Simulation summary

At the PET-OMAD-S (machine-learned potential) level, AlInSe2 [Cm] (remark: without LO-TO splitting) shows a highest-frequency Γ mode without LO–TO splitting of 339 cm⁻¹.